Computed values

- V4MgO10 [No. 2]: r2SCAN+U (remark: the magnetic order is undecided) largest atom-resolved magnetic moment 0.74 μ_B, saturation magnetization 0.13 T, energetic preference for ferromagnetism over the lowest-lying alternative ordering 0.0 meV per magnetic atom